Computed values

## Nb4Ga2BC (space group P-31m)
GGA-PBEsol results
energy of formation: -0.59 eV per atom

## monoclinic BiO2 (bismuth dioxide) (space group C2/c, monoclinic), (001) biaxial strain, ε = +2%
GGA-PBEsol results
mean electron mass: 0.57 electron masses

## orthorhombic Ag2 Ge1 Hg1 S2 Se2 (space group Fmm2, orthorhombic)
MGGAC results
mean electron mass: 0.13 electron masses

## cubic Cs1 H3 Sr1 (space group Pm-3m, cubic)
PET-OMat-S (machine-learned potential) results
lowest optical phonon at the zone centre (negative if imaginary): 57.00 cm⁻¹